First-principles data

According to DFT-r2SCAN, an K atom dissolved interstitially in amorphous La2O3 (charge +1 e, most stable site in each amorphous cell, cell-averaged) (remark: this method missed its lab check; a learned potential made the glass) has a nearest-neighbor distance of K of 2.50 Å.
At the DFT-r2SCAN level, an additional potassium atom in an a-C:H matrix with 36 atomic percent hydrogen (charge 0 e, most stable site in each amorphous cell, cell-averaged) (remark: this method missed its lab check; the glass is a bond-switching model; charge or spin leaves the guest in some cells; an electronic state is unsure) shows a nearest-neighbor distance of K of 2.62 Å.